Relaxed structures from a DFT study of these cases:
- an O vacancy with added H near the interface of orthorhombic Hf0.5Zr0.5O2(100) on amorphous SiO2
- an O vacancy near the interface of orthorhombic Hf0.5Zr0.5O2(100) on amorphous SiO2

They can include metastable forms and reference structures, such as a clean host or a free molecule. Learned potentials proposed many of the starting structures, and made any amorphous part.

A periodic cell (HHf25O173Si37Zr25, charge +3), relaxed in r2SCAN:
261
Lattice="11.3069 0 0 0.0483 11.343 0 0 0 25.8547" pbc="T T T"
O 11.199 10.278 0.005
O 6.741 1.064 0.111
O 2.878 6.027 0.089
O 9.319 1.853 0.205
O 0.367 6.787 0.245
O 4.936 7.671 0.186
O 7.269 8.847 0.243
O 2.46 10.949 0.341
O 4.888 4.125 0.373
Zr 2.437 1.85 0.932
Zr 9.129 4.11 0.9
Hf 1.101 4.998 0.941
Zr 11.319 8.603 1.145
Hf 3.566 9.342 1.073
Zr 4.648 5.859 1.247
Hf 5.925 2.78 1.319
Zr 6.858 10.71 1.254
Hf 10.478 0.613 1.406
Hf 8.246 7.394 1.368
O 4.273 1.585 1.74
O 8.823 10.733 1.718
O 10.936 3.686 1.792
O 6.598 6.204 1.831
O 1.879 8.439 1.867
O 0.962 1.086 2.435
O 7.708 3.319 2.384
O 2.05 3.407 2.425
O 5.352 10.079 2.39
O 9.941 7.922 2.519
O 3.218 5.581 2.626
O 8.915 5.607 2.55
O 4.186 7.913 2.642
O 6.509 1.027 2.709
O 11.068 10.23 2.659
O 0.721 6.122 2.902
O 5.31 4.013 2.986
O 7.519 8.655 2.956
O 3.037 10.707 2.985
O 9.809 1.624 3.074
Zr 4.631 0.506 3.592
Zr 0.292 2.847 3.583
Zr 7.079 5.11 3.613
Zr 2.453 7.324 3.597
Zr 9.3 9.69 3.687
Hf 5.682 8.58 3.938
Hf 7.974 1.816 3.984
Hf 3.455 4.073 3.991
Hf 10.326 6.297 3.983
Hf 1.283 10.878 3.954
O 3.514 1.979 4.425
O 10.358 4.236 4.484
O 5.841 6.516 4.466
O 1.283 8.784 4.496
O 8.119 11.099 4.487
O 0.544 1.278 5.016
O 7.33 3.554 5.037
O 9.613 8.084 5.034
O 5.095 10.33 5.003
O 2.79 5.811 5.13
O 1.704 3.559 5.209
O 8.497 5.827 5.192
O 6.207 1.296 5.296
O 3.973 8.074 5.257
O 10.749 10.376 5.251
O 9.205 2.005 5.735
O 4.701 4.242 5.715
O 0.209 6.499 5.718
O 6.998 8.803 5.657
O 2.501 11.064 5.701
Zr 9.164 4.069 6.25
Zr 0.107 8.621 6.241
Zr 6.899 10.891 6.241
Zr 2.341 1.798 6.255
Zr 4.611 6.333 6.267
Hf 10.416 0.63 6.586
Hf 5.889 2.87 6.635
Hf 1.403 5.119 6.649
Hf 8.161 7.419 6.553
Hf 3.682 9.67 6.583
O 4.183 1.699 7.146
O 11.006 3.948 7.148
O 6.47 6.219 7.105
O 8.729 10.823 7.137
O 1.957 8.536 7.159
O 0.88 1.111 7.607
O 9.925 7.943 7.633
O 5.439 10.232 7.616
O 7.673 3.422 7.7
O 3.184 5.651 7.775
O 8.829 5.674 7.807
O 11.085 10.199 7.818
O 6.591 1.154 7.942
O 2.064 3.371 7.897
O 4.321 7.97 7.862
O 7.56 8.573 8.316
O 9.822 1.708 8.42
O 5.273 3.921 8.437
O 0.801 6.232 8.395
O 3.106 10.782 8.398
Zr 4.805 0.643 8.909
Zr 0.249 2.874 8.942
Zr 7.019 5.161 8.851
Zr 2.538 7.426 8.869
Zr 9.248 9.755 8.854
Hf 10.225 6.42 9.143
Hf 1.252 10.784 9.126
Hf 5.749 8.751 9.222
Hf 8.003 1.905 9.311
Hf 3.406 4.022 9.376
O 10.316 4.345 9.749
O 5.782 6.623 9.657
O 1.202 8.725 9.679
O 8.269 11.249 9.931
O 3.599 1.947 9.979
O 0.665 1.147 10.138
O 9.642 8.178 10.247
O 5.259 10.482 10.196
O 7.396 3.692 10.402
O 8.435 5.991 10.377
O 10.727 10.391 10.379
O 1.635 3.506 10.534
O 2.76 5.833 10.483
O 3.934 8.204 10.531
O 6.269 1.453 10.612
O 7.014 8.905 10.964
O 9.28 2.224 11.144
O 4.731 4.296 11.072
O 11.164 6.508 11.099
O 2.277 10.706 11.222
Zr 4.673 6.383 11.28
Zr 0.103 8.678 11.42
Zr 2.23 1.546 11.453
Zr 9.17 4.314 11.454
Zr 6.799 10.936 11.648
Hf 10.121 0.465 11.697
Hf 8.255 7.55 11.841
Hf 6.088 3.005 12.035
Hf 1.291 5.681 12.063
O 6.498 6.276 12.174
O 1.806 7.797 12.238
Hf 3.328 9.318 12.333
O 11.026 4.205 12.503
O 8.559 11.115 12.541
O 0.374 1.621 12.669
O 9.886 8.238 12.903
O 3.431 1.112 13.001
O 8.873 5.824 13.01
O 11.091 10.337 12.979
O 5.017 10.369 13.043
O 6.117 1.175 13.101
O 2.076 3.538 13.122
O 4.581 7.503 13.148
O 7.63 3.744 13.239
Si 0.474 3.072 13.337
O 4.782 3.351 13.514
Si 6.118 7.11 13.586
O 7.229 8.241 13.552
Si 4.749 0.522 13.721
Si 10.346 9.326 14.026
Si 7.921 5.115 14.134
O 1.089 5.883 14.088
Si 3.397 3.687 14.165
O 2.599 9.681 14.155
O 3.489 5.253 14.564
O 6.562 5.919 14.632
O 11.28 2.996 14.85
O 0.23 8.693 14.928
O 9.17 9.725 15.076
Si 2.213 6.029 15.226
Si 1.789 8.957 15.33
O 4.659 0.767 15.363
O 2.908 2.712 15.386
O 8.796 5.007 15.514
O 2.491 7.536 15.685
O 0.332 0.55 15.983
Si 11.196 2.071 16.147
Si 4.058 1.987 16.266
O 9.601 1.976 16.526
O 5.13 3.217 16.48
O 9.279 7.499 16.527
O 2.036 5.154 16.627
Si 9.099 9.115 16.586
Si 9.347 5.906 16.749
O 1.673 9.8 16.736
O 10.873 5.471 17.07
Si 0.423 10.725 17.151
O 0.571 2.96 17.317
O 10.326 9.901 17.347
O 7.473 3.123 17.432
Si 0.798 4.554 17.402
O 7.678 9.409 17.364
Si 8.442 1.934 17.541
O 3.519 1.623 17.774
Si 5.959 3.674 17.77
O 6.082 5.229 18.146
O 8.65 5.47 18.132
O 0.559 0.285 18.496
O 8.269 0.787 18.555
Si 7.028 9.009 18.822
O 5.473 2.788 19.016
Si 7.348 5.876 18.984
O 1.136 4.527 19.12
O 7.349 7.463 19.087
O 5.435 9.146 19.149
Si 4.095 1.975 19.271
H 1.652 3.711 19.379
O 1.402 7.095 19.592
O 0.651 9.55 19.911
O 7.773 9.963 19.909
Si 8.441 0.036 20.038
Si 0.282 11.101 19.996
O 4.461 0.661 20.087
O 3.129 2.921 20.235
O 10.034 11.25 20.324
O 7.456 5.201 20.429
Si 1.369 5.701 20.365
Si 1.577 8.427 20.544
O 3.116 8.895 20.511
Si 4.732 8.927 20.621
O 2.801 5.335 20.942
O 1.016 0.582 21.11
O 7.828 1.055 21.081
O 5.144 4.291 21.197
O 5.253 7.568 21.325
Si 3.601 4.022 21.438
O 0.262 5.614 21.517
O 5.173 10.117 21.631
Si 4.638 0.301 21.676
Si 6.614 4.698 21.716
O 0.947 8.059 21.989
O 7.341 3.376 22.261
O 3.237 0.469 22.391
O 5.668 1.297 22.419
Si 7.206 1.781 22.376
Si 1.669 0.726 22.58
O 6.469 5.845 22.831
Si 0.43 6.707 22.766
Si 5.468 7.122 22.882
O 3.335 3.738 22.992
O 1.373 2.209 23.143
O 10.378 6.743 23.611
O 4.075 6.774 23.59
O 1.193 10.964 23.639
O 8.04 1.385 23.701
O 1.629 6.323 23.744
O 6.18 8.31 23.727
Si 2.5 2.9 24.13
Si 2.821 7.013 24.634
O 3.318 1.771 24.917
O 2.638 8.53 25.148
Si 7.933 1.891 25.225
Si 10.196 6.44 25.229
Si 1.145 11.116 25.241
Si 5.884 8.714 25.25
O 1.881 3.62 25.479
O 10.702 4.802 25.487
O 7.454 3.398 25.583
O 5.212 10.136 25.636
O 0.607 1.244 25.761
O 8.648 5.893 25.78
O 9.698 7.983 25.813

A periodic cell (HHf25O173Si37Zr25, charge +3), relaxed in r2SCAN:
261
Lattice="11.3069 0 0 0.0483 11.343 0 0 0 25.8547" pbc="T T T"
O 6.788 1.085 0.072
O 2.894 6.049 0.052
O 9.353 1.896 0.231
O 0.383 6.796 0.243
O 4.943 7.702 0.173
O 7.284 8.863 0.254
O 4.894 4.133 0.381
O 2.502 10.978 0.351
Zr 2.476 1.871 0.902
Zr 9.156 4.131 0.919
Hf 1.127 5.002 0.913
Zr 0.038 8.621 1.123
Hf 3.585 9.356 1.071
Zr 4.66 5.886 1.22
Zr 6.883 10.742 1.235
Hf 5.953 2.796 1.315
Hf 10.515 0.624 1.391
Hf 8.266 7.409 1.37
O 4.304 1.587 1.729
O 8.85 10.744 1.702
O 10.968 3.705 1.796
O 6.609 6.212 1.827
O 1.898 8.452 1.87
O 0.991 1.097 2.427
O 7.734 3.331 2.395
O 2.08 3.416 2.413
O 5.386 10.092 2.383
O 9.973 7.932 2.512
O 3.25 5.59 2.611
O 8.93 5.622 2.559
O 4.208 7.924 2.635
O 11.095 10.241 2.644
O 6.541 1.041 2.69
O 0.748 6.127 2.905
O 5.336 3.998 2.998
O 7.547 8.65 2.969
O 3.064 10.707 2.99
O 9.839 1.63 3.07
Zr 4.658 0.516 3.58
Zr 0.321 2.852 3.575
Zr 7.091 5.116 3.612
Zr 2.47 7.328 3.587
Zr 9.324 9.697 3.674
Hf 5.701 8.588 3.929
Hf 1.305 10.883 3.943
Hf 8.002 1.822 3.976
Hf 3.476 4.075 3.978
Hf 10.35 6.304 3.975
O 3.525 1.977 4.421
O 10.381 4.237 4.486
O 5.855 6.521 4.465
O 1.3 8.787 4.494
O 8.135 11.102 4.478
O 0.562 1.28 5.014
O 7.351 3.555 5.039
O 9.63 8.088 5.027
O 5.11 10.335 4.995
O 2.805 5.81 5.118
O 1.724 3.558 5.215
O 8.515 5.828 5.192
O 10.766 10.38 5.241
O 6.216 1.299 5.279
O 3.987 8.078 5.252
O 9.222 2.003 5.737
O 4.717 4.242 5.709
O 0.224 6.5 5.721
O 7.008 8.805 5.658
O 2.511 11.065 5.706
Zr 9.183 4.069 6.243
Zr 0.12 8.622 6.231
Zr 6.912 10.893 6.23
Zr 2.351 1.795 6.252
Zr 4.62 6.331 6.257
Hf 8.17 7.417 6.542
Hf 10.435 0.626 6.581
Hf 5.905 2.869 6.622
Hf 1.411 5.117 6.646
Hf 3.693 9.669 6.575
O 4.19 1.705 7.15
O 6.479 6.212 7.102
O 8.747 10.818 7.128
O 11.018 3.941 7.159
O 1.968 8.534 7.155
O 0.894 1.106 7.615
O 9.933 7.938 7.624
O 5.445 10.234 7.603
O 7.687 3.414 7.698
O 3.189 5.646 7.759
O 8.833 5.667 7.807
O 11.103 10.195 7.812
O 6.605 1.147 7.92
O 2.062 3.361 7.925
O 4.33 7.968 7.859
O 7.568 8.57 8.312
O 9.845 1.695 8.428
O 5.282 3.91 8.431
O 0.806 6.23 8.399
O 3.115 10.776 8.412
Zr 7.023 5.151 8.844
Zr 9.262 9.742 8.841
Zr 4.816 0.646 8.902
Zr 2.544 7.428 8.861
Zr 0.257 2.86 8.96
Hf 10.226 6.405 9.133
Hf 1.259 10.778 9.131
Hf 5.754 8.748 9.208
Hf 8.011 1.896 9.295
Hf 3.414 4.009 9.374
O 5.796 6.624 9.645
O 1.209 8.721 9.681
O 10.318 4.325 9.75
O 8.27 11.235 9.911
O 3.596 1.929 10.019
O 0.704 1.143 10.164
O 9.646 8.155 10.233
O 5.289 10.48 10.172
O 7.406 3.676 10.402
O 2.777 5.829 10.437
O 8.437 5.968 10.386
O 10.737 10.375 10.371
O 3.94 8.207 10.544
O 6.271 1.448 10.567
O 1.651 3.548 10.614
O 4.741 4.293 11.039
O 7.018 8.889 10.965
O 9.293 2.204 11.139
O 11.138 6.461 11.102
Zr 4.67 6.377 11.25
O 2.29 10.678 11.299
Zr 0.101 8.636 11.415
Zr 2.271 1.482 11.517
Zr 9.175 4.289 11.459
Zr 6.814 10.926 11.611
Hf 10.142 0.447 11.686
Hf 8.233 7.526 11.831
Hf 6.068 2.99 12.003
Hf 1.284 5.583 11.989
O 6.487 6.264 12.164
O 1.788 7.733 12.205
Hf 3.296 9.23 12.42
O 11.035 4.126 12.488
O 8.578 11.091 12.512
O 0.387 1.565 12.708
O 9.838 8.237 12.878
O 6.108 1.149 13.036
O 5.013 10.305 13.05
O 11.113 10.298 12.97
O 3.452 1.063 13.091
O 8.848 5.79 13.055
O 4.538 7.448 13.143
O 7.598 3.708 13.229
O 2.109 3.424 13.254
Si 0.5 3.027 13.353
O 4.792 3.43 13.488
Si 6.08 7.091 13.575
O 7.2 8.209 13.567
Si 4.802 0.454 13.735
O 1.056 5.767 14.013
Si 10.296 9.327 13.996
Si 7.822 5.084 14.111
Si 3.45 3.638 14.278
O 2.576 9.389 14.278
O 6.463 5.878 14.608
O 3.398 5.167 14.807
O 11.243 2.97 14.858
O 0.095 8.613 14.939
O 9.114 9.836 14.991
Si 1.984 5.794 15.324
O 4.865 0.667 15.369
Si 1.645 8.764 15.429
O 3.205 2.639 15.527
O 8.6 5.018 15.582
Si 10.767 1.919 15.932
O 2.136 7.283 15.923
O 0.232 0.542 16.02
O 9.169 1.659 16.094
Si 4.409 1.912 16.32
O 8.98 7.619 16.392
O 5.616 3.037 16.513
O 1.599 4.68 16.54
Si 8.926 9.262 16.495
Si 9.222 6.078 16.605
O 1.523 9.727 16.757
O 10.727 5.694 16.93
O 7.502 9.555 17.248
Si 0.309 10.694 17.182
O 10.713 2.971 17.348
O 10.182 9.899 17.326
Si 0.328 4.489 17.485
Si 9.004 2.243 17.596
O 3.905 1.548 17.826
O 7.929 3.371 17.768
Si 6.318 3.65 17.83
O 6.245 5.276 18.072
O 8.733 5.773 18.271
O 0.448 0.25 18.52
O 8.918 1.105 18.669
Si 6.933 9.227 18.756
H 9.501 5.84 18.861
O 7.324 7.667 19.045
O 5.755 2.858 19.102
O 0.505 4.545 19.074
Si 7.228 6.087 19.075
O 5.361 9.205 19.164
Si 4.425 1.936 19.328
O 1.303 6.971 19.588
O 7.679 10.302 19.699
O 0.794 9.494 19.807
Si 8.622 0.188 20.004
Si 0.309 10.999 20.029
O 4.855 0.605 20.097
O 3.423 2.726 20.328
Si 1.129 5.505 20.253
O 7.431 5.4 20.487
Si 1.564 8.291 20.509
O 3.126 8.675 20.542
O 10.074 10.958 20.477
Si 4.716 8.87 20.644
O 2.563 5.057 20.767
O 1.055 0.514 21.105
O 8.027 1.189 21.081
O 5.067 4.564 21.142
O 5.368 7.54 21.306
Si 3.588 3.984 21.375
O 0.139 5.586 21.528
Si 4.768 0.259 21.691
Si 6.543 4.783 21.732
O 5.102 10.023 21.707
O 0.861 8.046 21.947
O 7.226 3.415 22.182
O 3.333 0.556 22.291
Si 7.299 1.819 22.361
Si 1.76 0.734 22.539
O 5.842 1.148 22.499
Si 0.391 6.688 22.734
O 6.463 5.853 22.926
Si 5.487 7.152 22.895
O 3.401 3.766 22.968
O 1.437 2.215 23.101
O 4.054 6.87 23.549
O 10.362 6.748 23.621
O 1.328 10.977 23.63
O 8.174 1.536 23.688
O 1.617 6.346 23.708
O 6.212 8.336 23.731
Si 2.552 2.923 24.09
Si 2.799 7.048 24.603
O 3.361 1.794 24.896
Si 7.982 1.944 25.226
Si 10.209 6.452 25.231
O 2.616 8.554 25.158
Si 5.905 8.742 25.249
Si 1.202 11.132 25.223
O 1.911 3.636 25.444
O 10.719 4.811 25.488
O 7.476 3.435 25.609
O 5.234 10.163 25.632
O 0.644 1.257 25.742
O 8.669 5.907 25.795
O 9.714 8.001 25.814
O 11.245 10.296 25.833

A periodic cell (HHf25O173Si37Zr25, charge +3), relaxed in r2SCAN:
261
Lattice="11.3069 0 0 0.0483 11.343 0 0 0 25.8547" pbc="T T T"
O 6.757 1.076 0.092
O 2.891 6.035 0.065
O 9.334 1.864 0.202
O 0.381 6.796 0.248
O 4.948 7.682 0.184
O 7.283 8.855 0.258
O 2.479 10.961 0.333
O 4.903 4.136 0.366
Zr 2.454 1.857 0.917
Zr 9.144 4.119 0.899
Hf 1.119 5.003 0.929
Zr 11.329 8.614 1.14
Hf 3.576 9.346 1.061
Zr 4.654 5.87 1.236
Zr 6.869 10.727 1.244
Hf 5.936 2.788 1.31
Hf 10.493 0.617 1.396
Hf 8.259 7.398 1.375
O 4.287 1.591 1.737
O 8.834 10.738 1.712
O 10.951 3.694 1.788
O 6.604 6.208 1.831
O 1.891 8.447 1.863
O 0.972 1.089 2.429
O 7.716 3.325 2.379
O 2.062 3.407 2.421
O 5.367 10.083 2.382
O 9.957 7.925 2.523
O 3.222 5.584 2.611
O 8.922 5.61 2.554
O 4.196 7.915 2.636
O 6.523 1.031 2.698
O 11.077 10.236 2.652
O 0.731 6.123 2.905
O 5.316 4.013 2.984
O 7.533 8.649 2.967
O 3.048 10.711 2.983
O 9.819 1.629 3.066
Zr 4.642 0.51 3.583
Zr 0.301 2.848 3.576
Zr 7.083 5.111 3.609
Zr 2.46 7.326 3.59
Zr 9.309 9.692 3.682
Hf 5.689 8.582 3.931
Hf 1.292 10.88 3.945
Hf 7.984 1.818 3.976
Hf 3.46 4.074 3.98
Hf 10.335 6.298 3.981
O 3.518 1.979 4.421
O 10.364 4.234 4.484
O 5.844 6.516 4.465
O 1.287 8.783 4.493
O 8.125 11.1 4.483
O 0.549 1.277 5.009
O 7.336 3.552 5.031
O 9.617 8.085 5.036
O 5.1 10.329 4.996
O 2.794 5.809 5.122
O 1.708 3.558 5.207
O 8.502 5.825 5.194
O 3.974 8.073 5.25
O 10.753 10.376 5.245
O 6.207 1.295 5.285
O 9.209 2.003 5.732
O 4.704 4.24 5.709
O 0.213 6.498 5.72
O 6.999 8.801 5.659
O 2.503 11.062 5.699
Zr 2.342 1.795 6.248
Zr 9.167 4.067 6.246
Zr 0.107 8.619 6.235
Zr 6.901 10.89 6.232
Zr 4.612 6.33 6.259
Hf 10.42 0.626 6.58
Hf 5.889 2.868 6.625
Hf 1.403 5.115 6.644
Hf 8.162 7.415 6.551
Hf 3.684 9.667 6.575
O 4.184 1.696 7.142
O 6.47 6.213 7.103
O 8.731 10.818 7.134
O 11.005 3.945 7.15
O 1.956 8.535 7.158
O 0.881 1.107 7.6
O 9.927 7.936 7.635
O 5.439 10.228 7.606
O 7.672 3.417 7.694
O 3.18 5.646 7.772
O 8.825 5.669 7.816
O 11.086 10.194 7.811
O 6.596 1.146 7.929
O 2.062 3.363 7.896
O 4.32 7.965 7.853
O 7.559 8.569 8.315
O 9.824 1.702 8.419
O 5.271 3.913 8.431
O 0.796 6.222 8.399
O 3.107 10.777 8.396
Zr 7.013 5.152 8.847
Zr 9.251 9.746 8.846
Zr 4.808 0.639 8.899
Zr 0.249 2.865 8.942
Zr 2.532 7.421 8.862
Hf 10.222 6.409 9.148
Hf 1.253 10.772 9.12
Hf 5.745 8.745 9.21
Hf 8.002 1.899 9.3
Hf 3.397 4.013 9.371
O 5.778 6.62 9.647
O 1.191 8.712 9.678
O 10.309 4.334 9.756
O 8.277 11.244 9.932
O 3.607 1.939 9.986
O 0.669 1.135 10.127
O 9.629 8.167 10.249
O 5.267 10.473 10.181
O 7.391 3.68 10.396
O 8.43 5.977 10.398
O 10.724 10.381 10.371
O 1.639 3.489 10.541
O 2.746 5.826 10.483
O 3.919 8.202 10.52
O 6.265 1.438 10.586
O 7.009 8.892 10.968
O 9.273 2.219 11.147
O 4.726 4.298 11.051
O 11.147 6.496 11.113
O 2.271 10.693 11.223
Zr 4.657 6.383 11.258
Zr 0.087 8.665 11.413
Zr 2.231 1.523 11.453
Zr 9.165 4.299 11.462
Zr 6.796 10.925 11.633
Hf 10.11 0.454 11.685
Hf 8.24 7.54 11.848
Hf 6.052 2.985 12
Hf 1.283 5.679 12.079
O 6.478 6.292 12.166
O 1.784 7.787 12.24
Hf 3.303 9.298 12.351
O 11.027 4.194 12.503
O 8.555 11.101 12.538
O 0.373 1.607 12.648
O 9.87 8.225 12.91
O 3.418 1.086 13.018
O 5.007 10.34 13.03
O 11.087 10.323 12.969
O 6.096 1.157 13.072
O 8.831 5.803 13.063
O 4.538 7.505 13.127
O 2.081 3.51 13.163
O 7.568 3.726 13.219
Si 0.477 3.053 13.329
O 4.772 3.362 13.495
Si 6.071 7.127 13.571
O 7.201 8.237 13.568
Si 4.745 0.489 13.712
Si 10.337 9.323 14.019
Si 7.796 5.096 14.108
O 1.087 5.864 14.098
Si 3.408 3.678 14.201
O 2.584 9.636 14.182
O 3.472 5.235 14.631
O 6.45 5.91 14.606
O 11.265 2.959 14.828
O 0.199 8.682 14.942
O 9.147 9.735 15.053
Si 2.171 5.981 15.286
O 4.693 0.705 15.354
Si 1.762 8.926 15.362
O 3.017 2.71 15.454
O 8.564 4.966 15.572
O 2.436 7.498 15.735
O 0.32 0.52 15.99
Si 11.153 2.039 16.123
Si 4.168 1.935 16.287
O 9.522 1.871 16.379
O 5.368 3.063 16.482
O 9.153 7.494 16.492
Si 9.34 5.92 16.59
Si 9.052 9.137 16.557
O 1.966 5.099 16.67
O 10.818 5.421 16.794
O 1.641 9.78 16.762
Si 0.387 10.706 17.168
O 0.421 2.946 17.317
O 7.637 9.446 17.339
O 10.298 9.847 17.337
Si 0.698 4.544 17.464
Si 8.547 1.844 17.574
O 7.66 3.103 17.697
O 3.65 1.584 17.798
Si 6.092 3.597 17.804
O 6.233 5.196 18.048
O 8.801 5.513 18.23
O 0.433 0.286 18.506
O 8.47 0.684 18.581
H 9.556 5.349 18.824
Si 7.008 9.031 18.799
Si 7.306 5.905 19.03
O 7.392 7.471 18.988
O 5.525 2.826 19.075
O 0.619 4.731 19.065
O 5.429 9.091 19.158
Si 4.189 1.921 19.316
O 1.44 7.101 19.645
O 0.828 9.58 19.872
O 7.755 9.937 19.911
O 4.636 0.571 20.048
Si 0.306 11.074 20.025
Si 8.555 11.305 20.089
Si 1.219 5.63 20.272
O 3.275 2.735 20.379
O 7.463 5.241 20.452
O 10.065 11.045 20.452
Si 1.627 8.404 20.587
O 3.18 8.826 20.63
Si 4.783 8.879 20.665
O 2.637 5.151 20.827
O 1.008 0.617 21.108
O 7.886 1.034 21.074
O 5.091 4.45 21.167
O 5.371 7.525 21.33
Si 3.57 3.99 21.415
O 0.183 5.686 21.512
Si 4.696 0.249 21.656
Si 6.569 4.704 21.73
O 5.247 10.066 21.663
O 0.909 8.129 22.014
O 7.292 3.354 22.183
O 3.27 0.415 22.32
O 5.707 1.244 22.428
Si 7.228 1.76 22.357
Si 1.717 0.736 22.554
Si 0.418 6.746 22.751
O 6.502 5.812 22.888
Si 5.512 7.104 22.905
O 3.396 3.78 23.007
O 1.45 2.219 23.127
O 4.09 6.803 23.573
O 10.38 6.776 23.628
O 1.234 10.985 23.627
O 8.079 1.425 23.686
O 1.634 6.351 23.714
O 6.228 8.29 23.744
Si 2.558 2.922 24.122
Si 2.825 7.026 24.611
O 3.365 1.786 24.916
O 2.652 8.54 25.144
Si 7.952 1.909 25.216
Si 10.21 6.452 25.232
Si 1.166 11.127 25.226
Si 5.906 8.719 25.254
O 1.908 3.623 25.474
O 10.717 4.812 25.485
O 7.471 3.413 25.576
O 5.232 10.143 25.624
O 0.624 1.254 25.751
O 8.663 5.902 25.786
O 9.708 7.994 25.826
O 11.22 10.288 25.848
